{"compound": "Sr2SnZr3O9", "space_group": "P4/mmm", "method": "GGA-PBEsol", "hole mass (harmonic mean over directions) [m_e]": 1.624}
{"compound": "SF6 (sulfur hexafluoride)", "space_group": "Im-3m, no. 229", "system": "at 6 GPa", "method": "MN15-L", "remark": "doubtful", "hole mass (harmonic mean over directions) [m_e]": 4.700}
{"compound": "C16H24I4CuN2", "space_group": "C2, no. 5", "method": "N12", "remark": "doubtful: the gap is so narrow that the bands may be inverted", "hole mass (harmonic mean over directions) [m_e]": 4.713}
{"compound": "KTlZn2P2", "space_group": "P-3m1", "method": "r²SCAN", "hole mass (harmonic mean over directions) [m_e]": 0.224}
{"compound": "C6H18Si2S", "space_group": "C2/c, no. 15", "method": "r2SCAN+rVV10", "remark": "doubtful", "hole mass (harmonic mean over directions) [m_e]": 6.552}
{"compound": "6H-zinc sulfide", "space_group": "P6_3mc, no. 186", "system": "uniaxial strain ∥ [11-20]: +1.5%", "measured": "unstrained ZnS (wurtzite, P63mc): hole mass 0.6 m_e", "method": "GGA-PBEsol", "hole mass (harmonic mean over directions) [m_e]": 0.396, "energy relative to the unstrained cell [meV/atom]": 1.165, "uniaxial stress, positive in tension [GPa]": 1.377}
{"compound": "PbAuSeF", "space_group": "P4/nmm, no. 129", "method": "optB88-vdW", "hole mass (harmonic mean over directions) [m_e]": 0.433}
{"compound": "C6H3I3", "space_group": "P212121", "system": "at 4.5 GPa", "method": "r2SCAN+D3(BJ)", "hole mass (harmonic mean over directions) [m_e]": 1.058}
{"compound": "H4Hg2N2BrCl", "space_group": "Pmm2, no. 25", "system": "under biaxial strain of +1.2% in the (001) plane", "method": "GGA-PBEsol", "remark": "doubtful", "hole mass (harmonic mean over directions) [m_e]": 1.023}
{"compound": "indium gallium aluminum phosphide (In2GaAlP4)", "space_group": "R3m, no. 160", "system": "under biaxial strain of -1.6% in the (0001) plane", "method": "DFT-LDA", "hole mass (harmonic mean over directions) [m_e]": 0.215}
{"compound": "SiH8", "space_group": "I-4m2, no. 119", "method": "MS1", "remark": "doubtful", "hole mass (harmonic mean over directions) [m_e]": 4.360}
{"compound": "Al2TiO5", "space_group": "Pnnm", "system": "+1% biaxial strain in the (010) plane", "method": "GGA-PBEsol", "remark": "doubtful", "hole mass (harmonic mean over directions) [m_e]": 3.660}